Simulation summary

According to r²SCAN+U with independent particles and HSE06's gap, FeCdBiSrO₆ in P2₁ (gap: HSE06, wavelength: 589, thickness: 500) has a difference in optical absorption threshold between polarizations of 0.18 eV, an α at λ = 589 nm of 0.06 per μm, a maximum theoretical power conversion efficiency (PCE) of a solar absorber layer 500 nm thick of 10.8 % and an ion-clamped dielectric constant within the independent-particle approximation (IPA) of 5.53.
According to r²SCAN+rVV10, Cu₂Bi₂Se₅ in P6₃/mmc has an E_f of -0.24 eV per atom.
According to r²SCAN+U fit to orders, Cu2GeO4 in C2/m (transition: Néel) has a θ_CW (fit to energies of magnetic configurations) of -443 K. Experiment gives Cu2GeO4 (spinel, I41/amd) a Curie-Weiss temperature of -89 K.
According to r²SCAN+rVV10, SbAsTe₂Se in Pnma has a bulk modulus of 25 GPa.
At the r2SCAN meta-GGA level, Nb₃Ca₅O₁₂ in P1̄ shows a mean atomic volume of 12.6 Å3/atom.
According to r2SCAN meta-GGA, NiCo₅ in P3̄m1 has a mean atomic volume of 10.9 Å3/atom.
According to r²SCAN+U+rVV10, Bi2VO4 in C2/m has a net magnetization of 0.00 μB/atom.
At the r2SCAN meta-GGA level, Fe₃MnY₄O₁₂ in P2₁/c shows an E_f of -2.86 eV per atom.
At the r²SCAN+rVV10 level, GeSbAsSe₅ in P2₁2₁2₁ shows a calculated density of 5.18 g/cm^3, an energy relative to competing phases of 8 meV/atom and an energy of cohesion of 3.17 eV per atom.
At the r²SCAN+rVV10 level, BiSeO₂ in P1̄ shows an E_f of -1.01 eV per atom.
At the HSE06 hybrid DFT level, LiAlTe2 in Pna21 shows a net magnetization of 0.00 μB/atom.
At the r²SCAN+rVV10 level, HfTa2O7 in P21/c shows a calculated density of 9.25 g/cm^3, an energy relative to competing phases of 21 meV/atom and an energy of cohesion of 7.66 eV per atom.
At the r2SCAN meta-GGA level, the (110) face of GaCoRh₂ in Fm3̄m shows a γ_surf of 1.84 J m⁻².
According to r2SCAN meta-GGA, Mo₂YN₅ in Cmce has an E_f of -0.93 eV per atom.
At the r2SCAN meta-GGA level, the (112̄3) face of Fe₈Si in R3̄ shows a WF of 3.86 eV.
At the r2SCAN meta-GGA level, Lu2RuO5 in P212121 shows a mean atomic volume of 12.0 Å3/atom.